{"compound": "RbGaH2", "space_group": "Pnma, #62", "system": "for T = 300 K", "method": "DFT (r2SCAN)", "percent of heat-carrying phonon scattering due to four-phonon processes": 10, "percentage contribution of tunneling to thermal conductivity": 7}
{"compound": "Mn2Ni9As", "space_group": "P4/mmm", "method": "r²SCAN with spin–orbit coupling", "Mn orbital moment for magnetization along the c axis [μB]": 0.013, "orbital moment of Mn for a-axis magnetisation [μB]": 0.014}
{"compound": "Y2IrSn", "space_group": "P4/mmm", "system": "193Ir Mössbauer spectrum", "method": "DFT (r2SCAN)", "Mössbauer quadrupole splitting of iridium [mm/s]": 1.31, "Vzz at the Ir nucleus [×10²¹ V/m²]": 8.51, "EFG asymmetry parameter η at the Ir site": 0.00}
{"compound": "LiPbCu2Cl6", "space_group": "C2, #5", "method": "r²SCAN+U+rVV10", "hull distance [meV atom⁻¹]": 89, "crystallographic density Dx [g/cm3]": 3.92, "formation energy per atom including spin-orbit coupling [eV atom⁻¹]": -1.085}
{"compound": "DyVO3", "space_group": "P21/c, #14", "method": "r²SCAN+U", "mean atomic volume [Å³/atom]": 11.2}
{"compound": "NiIr4ZnGa2", "space_group": "P4/mmm, #123", "method": "DFT (r2SCAN)", "Vzz at the Ir nucleus [×10²¹ V/m²]": 1.89, "EFG asymmetry parameter η at the Ir site": 0.21}
{"compound": "Lu3BC3", "space_group": "Cmcm, #63", "system": "CB electrons", "method": "r²SCAN with spin–orbit coupling", "remark": "The undoped crystal's own electrons and holes change the coefficient by 10 μV/K or more up to 10²¹ per cm³ at 300 K, up to 10²¹ at 600 K and up to 10²¹ at 900 K, and the second set's often at heavier doping and lower temperature too. Those values hang on the overlap, and on giving electrons and holes the same relaxation time. r2SCAN can close a real gap", "thermoelectric power at 300 K and a carrier density of 1e+19 cm⁻³ [μV K⁻¹]": -4}
{"compound": "NaCr2MoF8", "space_group": "C2/m, #12", "method": "r²SCAN with spin–orbit coupling", "anisotropy constant K [MJ/m³]": 0.56, "E_MCA [meV per magnetic atom]": 0.19}